First-principles data

Task: estimate the LDA result for rock salt GaN with Dy on 25% of the cation sites (stress-free, one quasi-random Ga36Dy12N48 cell) (remark: the same calculation in r2SCAN+rVV10 missed its lab check).
Answer: energy relative to the wurtzite phase 511.1 meV per formula unit

Task: estimate the r2SCAN result for rock salt Al0.67Sc0.33N with Ca on 4.17% of the cation sites and O on 4.17% of the anion sites (stress-free, one quasi-random Al30Sc16Ca2N46O2 cell) (remark: the same calculation in r2SCAN+rVV10 missed its lab check).
Answer: energy relative to the wurtzite phase 175.3 meV per formula unit

Task: estimate the LDA result for layered hexagonal Zn0.67Mg0.33O with Ge donors on 2.08% of the cation sublattice and compensating metal-site vacancies on 2.08% of it, flat layers imposed (σ = 0, single SQS configuration, Zn30Mg16GeO48) (remark: not checked against measurements).
Answer: energy relative to the wurtzite phase 28.1 meV per formula unit

Task: estimate the r2SCAN result for Li/In co-doped rocksalt ZnO with 4.17% Li and 4.17% In on the cation sites (σ = 0, single SQS configuration, Zn44Li2In2O48) (remark: the same calculation in r2SCAN+rVV10 missed its lab check).
Answer: energy relative to the wurtzite phase 169.1 meV per formula unit

Q: What does PBEsol give for Mg/Zr co-doped zinc-blende AlN (8.33% Mg and 8.33% Zr, as fractions of cation sites) (σ = 0, single SQS configuration, Al40Mg4Zr4N48) (remark: not checked against measurements)?
A: The energy relative to the wurtzite phase is 51.9 meV per formula unit.

Q: What does HSE06 on r2SCAN+rVV10 geometries give for zincblende GaN with 6.25% Hf and 2.08% charge-compensating vacancies on the cation sublattice (σ = 0, single SQS configuration, Ga44Hf3N48) (remark: not checked against measurements)?
A: The energy relative to the wurtzite phase is 30.7 meV per formula unit.

Task: estimate the r2SCAN result for layered hexagonal (held flat) GaN with Gd on 8.33% of the cation sites (stress-free, one quasi-random Ga44Gd4N48 cell) (remark: not checked against measurements).
Answer: energy relative to the wurtzite phase 428.6 meV per formula unit

Task: estimate the HSE06 on r2SCAN+rVV10 geometries result for layered hexagonal Zn0.67Mg0.33O with Ti donors on 2.08% of the cation sublattice and compensating metal-site vacancies on 2.08% of it, flat layers imposed (σ = 0, single SQS configuration, Zn30Mg16TiO48) (remark: not checked against measurements).
Answer: energy relative to the wurtzite phase 42.1 meV per formula unit

Task: estimate the r2SCAN+rVV10 result for neodymium-doped zinc blende AlN, 16.7 at.% on the cation sublattice (σ = 0, single SQS configuration, Al40Nd8N48) (remark: not checked against measurements).
Answer: energy relative to the wurtzite phase 64.6 meV per formula unit

Task: estimate the r2SCAN result for Sr/Sn co-doped zinc-blende GaN (25% Sr and 25% Sn, as fractions of cation sites) (σ = 0, single SQS configuration, Ga24Sr12Sn12N48) (remark: not checked against measurements; a structure has almost no gap, so the k-mesh may be too coarse).
Answer: energy relative to the wurtzite phase 68.7 meV per formula unit

Task: estimate the HSE06 on r2SCAN+rVV10 geometries result for zinc blende AlN with La on 16.7% of the cation sites (stress-free, one quasi-random Al40La8N48 cell) (remark: not checked against measurements).
Answer: energy relative to the wurtzite phase 62.4 meV per formula unit

Q: What does HSE06 on r2SCAN+rVV10 geometries give for Zn/Zr co-doped rocksalt AlN with 12.5% Zn and 12.5% Zr on the cation sites (σ = 0, single SQS configuration, Al36Zn6Zr6N48) (remark: the same calculation in r2SCAN+rVV10 missed its lab check)?
A: The energy relative to the wurtzite phase is 267.6 meV per formula unit.